Simulation summary

formula	system	functional	remark	reaction energy of the product desorption step [eV]
amorphous SiO2 with 4.1 OH per nm²	etch step (*O)SiF3 + HF(g) → *OH + SiF4(g) (HF breaking the last Si-O back bond; once the site has reacted with 2 HF), at a site where one Si atom starts bonded to F at 1.57, F at 1.57, F at 1.57, O at 1.59 Å, 1.45 nm² cell	ωB97M-V//r²SCAN+rVV10	not checked against measurements; a better way to the gas may need less; one patch of a glass that a learned potential made; one site of one small amorphous model; the surface is metastable, as it has a lower form	0.38